Computed values

With r2SCAN meta-GGA, we obtain for MoFeGaC (space group No. 164) an average Bader charge of Mo of 0.79 e, an average Bader charge of Fe of 0.62 e, an average Bader charge of Ga of -0.12 e and an average Bader charge of C of -1.30 e.
Calculations on Sr₂YPt₄Sn₃ (space group No. 115) with r2SCAN meta-GGA yield an average Bader charge of Sr of 1.43 e, an average Bader charge of Y of 1.65 e, an average Bader charge of Pt of -1.39 e and an average Bader charge of Sn of 0.35 e.
Calculations on CaLaCu₂Ge₄ (space group No. 38) with r2SCAN meta-GGA yield an average Bader charge of Ca of 1.42 e, an average Bader charge of La of 1.50 e, an average Bader charge of Cu of -0.29 e and an average Bader charge of Ge of -0.58 e.
With r2SCAN meta-GGA, we obtain for Rb₂CaThO₄ (space group No. 10) an average Bader charge of Rb of 0.81 e, an average Bader charge of Ca of 1.56 e, an average Bader charge of Th of 2.61 e and an average Bader charge of O of -1.45 e.
With r2SCAN meta-GGA, we obtain for Sc₂V₄Si₃C₃ (space group No. 15) an average Bader charge of Sc of 1.58 e, an average Bader charge of V of 1.25 e, an average Bader charge of Si of -0.93 e and an average Bader charge of C of -1.79 e.
With r2SCAN+rVV10, we obtain for K₂Sc₂UTe₆ (space group No. 12) an average Bader charge of K of 0.80 e, an average Bader charge of Sc of 1.71 e, an average Bader charge of U of 1.80 e and an average Bader charge of Te of -1.14 e.
Calculations on Pt₂ZrGe (space group No. 63) with r2SCAN meta-GGA yield an average Bader charge of Pt of -1.02 e, an average Bader charge of Zr of 1.85 e and an average Bader charge of Ge of 0.19 e.
Calculations on MoOF₃ (space group No. 8) with r2SCAN+U+rVV10 yield an average Bader charge of Mo of 2.86 e, an average Bader charge of O of -0.92 e and an average Bader charge of F of -0.65 e.
With r2SCAN meta-GGA, we obtain for ScCo₂RhB (space group No. 123) an average Bader charge of Sc of 1.63 e, an average Bader charge of Co of -0.20 e, an average Bader charge of Rh of -0.85 e and an average Bader charge of B of -0.38 e.
With r2SCAN+rVV10, we obtain for C₈H₁₂B₂N₄O₅ (space group No. 18) an average Bader charge of C of 0.41 e, an average Bader charge of H of 0.37 e, an average Bader charge of B of 2.32 e, an average Bader charge of O of -1.42 e and an average Bader charge of N of -1.32 e.
Calculations on Cu₂Au₈Zn (space group No. 12) with r2SCAN meta-GGA yield an average Bader charge of Cu of 0.41 e, an average Bader charge of Au of -0.19 e and an average Bader charge of Zn of 0.72 e.
With r2SCAN meta-GGA, we obtain for Ti4GaAlO2 (space group P-6m2) an average Bader charge of Ti of 1.16 e, an average Bader charge of Ga of -0.95 e, an average Bader charge of Al of -0.77 e and an average Bader charge of O of -1.46 e.
With r2SCAN meta-GGA, we obtain for ZrMnNi₆ (space group No. 123) an average Bader charge of Zr of 1.57 e, an average Bader charge of Mn of 0.69 e and an average Bader charge of Ni of -0.38 e.
Calculations on Ba₃Au₂Zn₂Sb₄ (space group No. 164) with r2SCAN+rVV10 yield an average Bader charge of Ba of 1.33 e, an average Bader charge of Au of -0.83 e, an average Bader charge of Zn of 0.34 e and an average Bader charge of Sb of -0.75 e.
With r2SCAN+rVV10, we obtain for FrBS₂ (space group No. 167) an average Bader charge of Fr of 0.84 e, an average Bader charge of B of 1.77 e and an average Bader charge of S of -1.30 e.
Calculations on CaPdZnGa₂ (space group No. 119) with r2SCAN meta-GGA yield an average Bader charge of Ca of 1.42 e, an average Bader charge of Pd of -0.86 e, an average Bader charge of Zn of -0.09 e and an average Bader charge of Ga of -0.24 e.
Calculations on Ba7Pt5 (space group C2/m) with r2SCAN meta-GGA yield an average Bader charge of Ba of 1.15 e and an average Bader charge of Pt of -1.62 e.
Calculations on Nb₂Fe₃Pt (space group No. 194) with r2SCAN meta-GGA yield an average Bader charge of Nb of 0.97 e, an average Bader charge of Fe of -0.09 e and an average Bader charge of Pt of -1.68 e.
With r2SCAN meta-GGA, we obtain for Ba₂CrO₅ (space group No. 107) an average Bader charge of Ba of 1.62 e, an average Bader charge of Cr of 2.17 e and an average Bader charge of O of -1.08 e.
With r2SCAN meta-GGA, we obtain for Zr₂PtGe (space group No. 11) an average Bader charge of Zr of 1.66 e, an average Bader charge of Pt of -2.10 e and an average Bader charge of Ge of -1.22 e.
Calculations on Pd₆Sn₂Ge (space group No. 189) with r2SCAN meta-GGA yield an average Bader charge of Pd of -0.32 e, an average Bader charge of Sn of 0.71 e and an average Bader charge of Ge of 0.47 e.
With r2SCAN+rVV10, we obtain for Tl₂YUSe₄ (space group No. 10) an average Bader charge of Tl of 0.56 e, an average Bader charge of Y of 1.93 e, an average Bader charge of U of 1.82 e and an average Bader charge of Se of -1.22 e.
With r2SCAN meta-GGA, we obtain for Pd₈Pt₂In (space group No. 12) an average Bader charge of Pd of -0.07 e, an average Bader charge of Pt of -0.18 e and an average Bader charge of In of 0.89 e.
Calculations on MgNbNiIr (space group No. 216) with r2SCAN meta-GGA yield an average Bader charge of Mg of 1.60 e, an average Bader charge of Nb of 1.26 e, an average Bader charge of Ni of -0.63 e and an average Bader charge of Ir of -2.24 e.